Calculated properties

1. RhAsO₄ [Cmmm, orthorhombic], keeping the RhSbO₄ lattice: LDA near-Fermi-level density of states (DOS, window half-width ≈ 0.2 eV) 0.394 states/eV per atom
2. NiCu₅Sn₂ [Amm2, orthorhombic]: vdW-DF-cx near-Fermi-level density of states (DOS, window half-width ≈ 0.2 eV) 0.369 states/eV per atom
3. CrIr₃ [Pm-3m, cubic], -0.75% equibiaxial strain in (110): v2-sregTM near-Fermi-level density of states (DOS, window half-width ≈ 0.2 eV) 0.691 states/eV per atom, ⟨v_F⟩ 5.686 10⁵ m/s, near-E_F spin polarization 43.31 %, maximum local spin moment 1.926 μB
4. FeNi₂Te₄ [C2/m, monoclinic], at 7.5 GPa: r2SCAN (remark: doubtful: the average over energy may be far from the value at the Fermi level itself, and can even change the other way) near-Fermi-level density of states (DOS, window half-width ≈ 0.2 eV) 0.697 states/eV per atom
5. NiCu₂Al [P4/mmm, tetragonal]: PBEsol near-Fermi-level density of states (DOS, window half-width ≈ 0.2 eV) 0.455 states/eV per atom, ⟨v_F⟩ 5.468 10⁵ m/s, Hill shear modulus 66.14 GPa, VRH-averaged elastic modulus E 175.7 GPa, elastic stiffness c11 212.4 GPa, elastic stiffness c12 163.1 GPa
6. Ir₂Rh [Immm, orthorhombic], keeping the Ir₂Ni lattice: PBEsol near-Fermi-level density of states (DOS, window half-width ≈ 0.2 eV) 0.873 states/eV per atom, ⟨v_F⟩ 5.920 10⁵ m/s
7. RuIr₃ [I4/mmm, tetragonal]: HSE06 near-Fermi-level density of states (DOS, window half-width ≈ 0.2 eV) 0.709 states/eV per atom, ⟨v_F⟩ 7.530 10⁵ m/s
8. HfTiSi [P4/nmm], +2.4% uniaxial strain along [110]: r2SCAN near-Fermi-level density of states (DOS, window half-width ≈ 0.2 eV) 0.770 states/eV per atom, ΔE vs. the undeformed cell 6.238 meV atom⁻¹, axial stress under uniaxial loading (tensile positive) 5.058 GPa